Simulation summary

Q: What does PET-OMAD-S (machine-learned potential) give for ScPb (space group Cmcm) (remark: without LO-TO splitting)?
A: The top zone-centre optical mode is 200 cm-1.

Q: What does DFT (PBEsol) give for tetragonal Hf-Fe-Ni compound Hf₃Fe₂Ni (space group P4/mmm) (uniaxial strain ε = +3% along [100]) (remark: without LO-TO splitting)?
A: The top zone-centre optical mode is 221 cm-1.